Formula & Space group & System & Theory & Remark & Result \\
\hline
Sr$_3$AsClBr$_2$ & P4/mmm & iodine-for-bromine substitution (IBr), substitution level 1/8 & M11 & - & theoretical widest gap near the Fermi level 6.508 eV; theoretical gap between filled and empty levels 6.508 eV \\
CoPt4Zn & P4/mmm & - & PBEsol & without LO-TO splitting & top optical phonon 250 cm⁻¹ \\
Hf$_3$SiN & - & thin (110)-oriented layer, thickness t ≈ 10 Å (ordered-cell indices), Zr substitution at the outermost Hf sites & PBEsol & - & theoretical band gap 0.0 eV \\
Y$_4$NiPd$_2$PtAs$_4$ & Pm & - & MACE-MPA-0 (machine-learned potential) & - & energy of formation -1.1 eV per atom \\
CaMgSb$_2$ & Pmmn & - & PET-OMAD-S (machine-learned potential) & without LO-TO splitting & top optical phonon 282 cm⁻¹ \\
Pd$_2$Si (palladium silicide) & P4/nmm & aluminum-for-silicon substitution (AlSi), substitution level 1/8 & r2SCAN & - & substitution energy -0.5 eV \\
Ni$_7$PdCu$_4$Sn$_4$ & Pmmm & - & HSEsol+SOC & - & volume 13 Å³ per atom \\
6H-perovskite NaBa$_3$Ru$_2$O$_9$ & - & - & HSE06 & not the ground state; doubtful: it includes the strain energy of another functional's geometry & energy of formation -1.9 eV per atom \\